Calculated properties

Crystal & System & Functional & Remark & ¹⁷O A$_{iso}$ [MHz] & ¹⁷O dipolar hyperfine coupling T (A∥ = a$_{iso}$ + 2T) [MHz] & ¹⁷O quadrupolar coupling constant C$_Q$ [MHz] & Asymmetry parameter η & Atomic spin population (Voronoi partitioning) [electrons] & Integrated s spin density inside the atomic PAW sphere [electrons] \\
\hline
baddeleyite-type HfO$_2$ & S replacing O neighboring a vacant Hf site (S$_{O}$–Va$_{Hf}$), charge -1, spin 1/2, on the O site with 3 Hf at a mean 2.08 Å, about C1 symmetry, nucleus: O with 3 Hf at 2.06 to 2.11 Å, 3.11 Å from the atom with the most spin & HSE06 & this charge is never the stable one & -12.9 & -5.07 & 0.62 & 0.70 & 0.038 & 0.002 \\